First-principles data

Mo2SnS6 [No. 164], in the unit cell of Hf2SnS6 / mBEEF / net magnetic moment μ 0.1 μB/atom
K2YBiS4 [P2/m] / r²SCAN / V/N 27 Å3/atom
Pb2SnZnS4 [No. 6] / MACE-MPA-0 (machine-learned potential) (remark: doubtful: it relaxed to a cell whose proportions differ from the given one's by over 8%) / lowest optical phonon frequency at Γ (imaginary shown as negative) 20.32 cm⁻¹
ZrTa2MoSi2 [Cm] / HSE / calculated bandgap energy 0.0 eV